First-principles data

r2SCAN run on Mo2C (dimolybdenum carbide) (space group Pbcn), Na_{i} diffusion, b > c > a (remark: not checked against measurements) finished: migration energy along [001] = 0.80 eV, migration energy for three-dimensional diffusion = 2.19 eV, formation energy of the highest transition state for Na migration, referenced to bulk Na = 7.24 eV
HSE06 run on cubic boron arsenide (space group F-43m), Zr_{i} diffusion, path: the lowest for long-range travel, charge 0 (remark: not checked against measurements) finished: barrier height for migration = 2.32 eV, migration volume (positive if pressure raises the barrier) = 8.4 Å³, rate of change of the diffusion barrier with equibiaxial tensile strain in the (001) plane, lowest value over orientations = -181 meV/%, highest slope of migration energy vs. tensile biaxial strain in the (001) plane among hop orientations = -30 meV/%, (∂Em/∂ε)_min over orientations, uniaxial stress along [110], tension positive = -191 meV/%, (∂Em/∂ε)_max over orientations, uniaxial stress along [110], tension positive = 13 meV/%
PBEsol on r2SCAN geometries run on WC (tungsten carbide) (space group P-6m2), vacancy-assisted iridium migration, on the C sublattice, in a pair with one C vacancy (remark: not checked against measurements; activation energies built on it missed their lab check) finished: migration barrier within the (001) plane = 3.91 eV, upper bound on the 3D migration barrier = 5.10 eV, maximum saddle-point energy of the dopant-moving jumps, with the lowest dopant–vacancy pair as zero = 3.91 eV
RPBE on r2SCAN geometries run on CoSi2 (cobalt disilicide) (space group Fm-3m), vacancy-assisted bismuth migration, on the Si sublattice, in a pair with one Si vacancy (remark: not checked against measurements; activation energies built on it missed their lab check) finished: migration energy for three-dimensional diffusion = 1.66 eV, maximum saddle-point energy of the dopant-moving jumps, with the lowest dopant–vacancy pair as zero = 1.66 eV
optB86b-vdW on r2SCAN geometries run on TiSi (titanium monosilicide) (space group Pnma), W_{i} diffusion, lattice constants b < c < a (remark: not checked against measurements; a lower path may be missing) finished: migration energy along [010] = 1.05 eV, migration energy for three-dimensional diffusion = 1.48 eV, formation energy of the highest transition state for W migration, referenced to bulk W = 6.69 eV, interstitial migration energy Em along a path that never takes a substitutional site = 0.40 eV
r2SCAN run on IrSi (iridium monosilicide) (space group Pnma), vacancy-assisted antimony migration, substitutional on the Si site, paired with a Si vacancy, b < a < c setting (remark: not checked against measurements; an upper bound; activation energies built on it missed their lab check) finished: migration energy along [010] = 1.52 eV, upper bound on the 3D migration barrier = 3.16 eV, maximum saddle-point energy of the dopant-moving jumps, with the lowest dopant–vacancy pair as zero = 1.42 eV
r2SCAN run on diffusion of the pair of substitutional As and a vacancy on Si sites along the (101) twin boundary in MnP-type NiSi (remark: not checked against measurements) finished: migration barrier along [010] = 1.22 eV, migration barrier along [-101] = 1.44 eV, minimum migration barrier over directions, relative to the bulk value = -0.27 eV, migration barrier in the easiest direction minus the bulk's, plus the segregation energy = -0.32 eV
r2SCAN run on HfC (hafnium carbide) (space group Fm-3m), vacancy-assisted tin migration, on the C sublattice, in a pair with one C vacancy (remark: not checked against measurements; activation energies built on it missed their lab check) finished: migration energy for three-dimensional diffusion = 3.66 eV, maximum saddle-point energy of the dopant-moving jumps, with the lowest dopant–vacancy pair as zero = 2.72 eV